With DFT (PBEsol), we obtain for Cu2CdTiS2Se2 [No. 5] a CBM effective mass of 0.82 m₀.
With AM05, we obtain for ordered Cd0.4Zn0.6S0.2Se0.8 [No. 160] a CBM effective mass of 0.09 m₀.
With DFT-LDA, we obtain for MgBeSi2P4 [No. 82] a CBM effective mass of 0.42 m₀.
Calculations on Tl2Ga3P3S3 [Pm] with r2SCAN+SOC yield a CBM effective mass of 0.14 m₀.
Calculations on SrZrP2O8 [C2/m] with r2SCAN+D3(BJ)-ATM yield a CBM effective mass of 1.91 m₀.
Calculations on ordered Pb2ZnS1.5Se1.5 [No. 156] with MGGAC yield a CBM effective mass of 0.74 m₀.
With mBJ, we obtain for PbSb2O6-type CaSb2O6 [P-31m] (-4.5% biaxial strain in the (0001) plane, other dimensions held) a CBM effective mass of 0.59 m₀.
With r2SCAN meta-GGA, we obtain for HfSn5Se12 [C2] a CBM effective mass of 0.44 m₀.
Calculations on Li2GaBTe4 [I-4] with r2SCAN meta-GGA yield a CBM effective mass of 0.57 m₀.
Calculations on ZrTeSe4 [No. 12] with r2SCAN+D3(BJ) yield a CBM effective mass of 0.16 m₀.
Calculations on SnSi2Ge3N8 [Pm] with mBEEF yield a CBM effective mass of 0.32 m₀.
With TASK, we obtain for Al2B2PAs3 [No. 8] a CBM effective mass of 0.27 m₀.
With DFT (PBEsol), we obtain for BaSrZnTeO6 [No. 8] a CBM effective mass of 0.31 m₀.
Calculations on CuYGeS4 [No. 82] with TASK yield a CBM effective mass of 0.56 m₀.
Calculations on Al4GaP3Se3 [No. 25] with r2SCAN meta-GGA yield a CBM effective mass of 0.41 m₀.
With optPBE-vdW, we obtain for CsBeCl3 [C2/m] a CBM effective mass of 0.41 m₀.
Calculations on ordered Cd0.5Zn0.5S0.75Te0.25 [No. 156] with HSE06 hybrid DFT yield a CBM effective mass of 0.15 m₀.
With WC, we obtain for Mg2PbS3 [P-3m1] a CBM effective mass of 0.37 m₀.
With DFT-LDA, we obtain for GaAl2BN4 [Pm] a CBM effective mass of 0.41 m₀.
Calculations on Rb2Na2HfTe4 [No. 21] with r2SCAN meta-GGA yield a CBM effective mass of 1.21 m₀.
Calculations on Sc3InS6 [No. 146] with DFT (PBEsol) yield a CBM effective mass of 0.72 m₀.
With WC, we obtain for Zn3AsBr3 [No. 6] a CBM effective mass of 0.17 m₀.
With r2SCAN+rVV10, we obtain for TiW2O8 [No. 164] a CBM effective mass of 0.89 m₀.
Calculations on EuAgTeF [No. 129] with HSE06 hybrid DFT yield a CBM effective mass of 0.23 m₀.